crystal; space group; system; theory; outward relaxation perpendicular to the vicinal surface relative to the bulk-terminated position [Å]; average change from bulk in the lengths of bonds to neighboring atoms [%]; εd − EF (occupied states only) [eV]
cubic Ir; Fm-3m; kink in a close-packed, triangular-microfaceted step of type B bounding the (111) terrace, kinked (17 19 9) surface without reconstruction, kink separation 12.2 Å, terraces of width 7.8 Å, 8-coordinate iridium atom counting bonds up to 3.25 Å; PBEsol; -0.10; -1.6; -3.07